Crystal & Space group & Case & Theory & Remark & Result \\
\hline
ZnInGaO4 & R3m & Cr on Zn's site & r²SCAN with HSE06 band edges & less sure for a partly filled d or f shell; an unsure finite-size correction; the host's gap may be too narrow; this method missed its lab check & triple donor level (3+/2+) above E$_{v}$ 0.61 eV; triple donor level (3+/2+) below E$_{c}$ 2.42 eV \\
methylated amorphous SiO$_{2}$ with 2.8 Si-CH$_{3}$/nm² and 1.4 OH/nm² (model of SiOCH) & - & inhibitor layer of HCOOH (bound by HCOOH + OH* → CHO2* + H2O), 1.45 nm² surface unit cell & r²SCAN+rVV10 & this method missed its lab check on layers' densities and losses; another form might fill its gaps; one patch of a glass that a learned potential made; the full layer is unfavourable at 200 °C and 100 Pa; the slab may have a lower form & stepwise reaction energy per added molecule for a coverage increase from 0.7 to 1.4 molecules/nm² 0.51 eV \\